Computed values

Ta7GdO19 (space group No. 188) by r2SCAN => (s11 + s12) at T = 0 K 2.22 1/TPa, 0 K compliance matrix element S13 -0.56 1/TPa, 0 K compliance matrix element S33 2.81 1/TPa
Ga3TlCl8 (space group No. 12) by r2SCAN+rVV10 (remark: has imaginary modes) => maximum imaginary frequency in the phonon spectrum (given as negative) -37 cm-1, phonon cut-off frequency ν_max 394 cm-1